alpha-Al2O3 (R-3c), Cl on O's site next to Zr on Al's site, charge 0, spin 1, about C1 symmetry, nucleus: O with 3 Al at 1.82 to 1.95 Å and 1 Zr at 2.31 Å, 2.31 Å from the atom with the most spin; PBEsol on HSE06 geometries (remark: the ground state is unsure; the sign means little, as η is near 1); CQ(¹⁷O) 2.51 MHz